DFT results

1. CaYCuSeS2 (space group Cmcm): r2SCAN shifted to the HSE06 gap long-wavelength index of refraction 2.48, high-frequency dielectric constant 6.15, index of refraction n for 589 nm light 2.65, optical anisotropy Δn in the long-wavelength limit 0.064, birefringence at a wavelength of 589 nm 0.069, direct absorption edge (α = 1 μm⁻¹) 2.73 eV
2. orthorhombic PbBaGeO4 (space group P212121, #19): r2SCAN shifted to the HSE06 gap long-wavelength index of refraction 1.95, high-frequency dielectric constant 3.80, index of refraction n for 589 nm light 2.00, optical anisotropy Δn in the long-wavelength limit 0.013, birefringence at a wavelength of 589 nm 0.016, Abbe number 27
3. orthorhombic Al2La2GeS8 (space group Cmc21, #36): r2SCAN shifted to the HSE06 gap long-wavelength index of refraction 2.39, high-frequency dielectric constant 5.71, index of refraction n for 589 nm light 2.51, optical anisotropy Δn in the long-wavelength limit 0.063, birefringence at a wavelength of 589 nm 0.075, Abbe number 16
4. orthorhombic MnBaRbO4 (space group Pnma, #62): r2SCAN+U shifted to the HSE06 gap long-wavelength index of refraction 1.90, high-frequency dielectric constant 3.61, index of refraction n for 589 nm light 1.95, optical anisotropy Δn in the long-wavelength limit 0.007, birefringence at a wavelength of 589 nm 0.012, Abbe number 21